Computed values

Compound & Symmetry & Case & Functional & Result \\
\hline
(11$\bar{2}$0) Zr$_6$NiGa$_2$ surface & P$\bar{6}$2m, no. 189 & - & the study of adsorption in HSE06 (starting from r²SCAN's structures) & adsorption energy of H by HSE06 -1.31 eV; adsorption energy of N by HSE06 -3.39 eV; adsorption energy of H less that of N by HSE06 2.08 eV \\
Ba$_3$Zr$_2$O$_6$ & I4/mmm, no. 139 & - & r2SCAN meta-GGA & density 5.96 g/cm³; energy above competing phases 102 meV/atom; cohesive energy 6.31 eV/atom; states at Fermi level 0.10 per eV per atom \\
NdZrSb & I4/mmm, no. 139 & - & r2SCAN meta-GGA & volume 27.0 Å³ per atom \\
Cu$_2$Au$_5$In & I4/mmm, no. 139 & - & r2SCAN meta-GGA & shear modulus 28 GPa; Young's modulus 78 GPa \\
Mg$_3$Te$_2$Se & Cc, no. 9 & - & r²SCAN+rVV10 & theoretical least direct gap 2.94 eV \\
Na$_3$Fe$_5$O$_9$ & C2/c, no. 15 & - & HSE06 hybrid DFT & theoretical least direct gap 3.68 eV \\
NbFe$_3$Al$_2$ & C2/m, no. 12 & - & r2SCAN meta-GGA & volume 13.2 Å³ per atom \\
Cu$_3$NbTe$_2$Se$_2$ & Cmm2, no. 35 & - & r2SCAN meta-GGA & net magnetic moment 0.00 μB per atom \\
Zn2PN3 & Cmc21 & - & r²SCAN+rVV10 & formation energy -0.60 eV per atom \\
Rb$_2$TiTeO$_6$ & Fm$\bar{3}$m, no. 225 & - & HSE06 hybrid DFT & theoretical least direct gap 2.72 eV \\
LaYO$_3$ & Ibca, no. 73 & V$_{O}^{0}$ defect & HSE06 hybrid DFT & change of the net moment by a vacancy 0.00 μB \\
(001) RuIr$_3$O$_8$ surface & Immm, no. 71 & - & r2SCAN meta-GGA & work function 5.97 eV \\
MgIrSn & F$\bar{4}$3m, no. 216 & - & r2SCAN meta-GGA & theoretical band gap 0.00 eV \\
(110) thortveitite-type In$_2$Si$_2$O$_7$ surface & - & - & r2SCAN meta-GGA & semilocal electron affinity 4.22 eV; semilocal ionisation energy 7.84 eV \\
2H-SiC & P63mc & Fe on Si's site & r²SCAN, against HSE06's band edges & defect's donor level, below the conduction-band bottom 2.29 eV; defect's acceptor level, above the valence-band top 1.39 eV; defect's deepest level, from the nearer band edge 1.39 eV \\
LuFe2Si2 & I4/mmm & (105) surface & r2SCAN meta-GGA & surface energy 1.95 J/m² \\